Calculated properties

AM05 gives Cu5ZnSe in P4/mmm a cell volume per atom of 13 Å^3/atom.
r2SCAN+D3(BJ)-ATM predicts that LiIrSe2 in No. 164 has a lowest optical-branch frequency at the BZ center (negative for an imaginary mode) of 186.3 cm⁻¹.
optPBE-vdW predicts that MoIr3Al2 in No. 123 has a cell volume per atom of 14 Å^3/atom.
HISS gives LaAlSeS in No. 6 a calculated E_g^dir of 1.663 eV, a directional harmonic mean hole mass ⟨1/m_h*⟩⁻¹ of 0.331 m_e, a VRH shear modulus G of 41.47 GPa, a Hill-averaged Young's modulus of 103.2 GPa, a Poisson's ratio (Voigt–Reuss–Hill average) of 0.244 and a polycrystalline longitudinal sound velocity of 5.015 km/s.